{"compound": "Ag2CdGeTe4", "space_group": "I-42m", "method": "DFT (PBEsol)", "cell volume per atom [Å³/atom]": 31}
{"compound": "Ti2GeN", "space_group": "P63/mmc", "method": "HSE03+SOC", "theoretical E_gap [eV]": 0.0}
{"compound": "FeB-type zirconium monogermanide", "method": "DFT (LDA)", "DOS near E_F (about ±0.2 eV) [states/eV per atom]": 0.257}
{"compound": "YNbN2", "space_group": "R-3m", "method": "HSE12s+SOC", "cell volume per atom [Å³/atom]": 12}
{"compound": "GaAlK₂Te₄", "space_group": "I4̄2m", "method": "DFT (PBEsol)", "remark": "doubtful", "direction-averaged optical dielectric constant": 7.377, "direction-averaged n(0)": 2.716}
{"compound": "Ba₄SbI₅", "space_group": "C2/m", "method": "hybrid DFT (HSE06)", "harmonic average of the effective mass of holes over crystal directions [m0]": 0.767}
{"compound": "Sn3PtS4Se4", "space_group": "P3m1", "method": "r²SCAN+D3(BJ)", "cell volume per atom [Å³/atom]": 23}
{"compound": "NiAs-type magnesium selenide", "method": "hybrid DFT (HSE06)", "cell volume per atom [Å³/atom]": 20}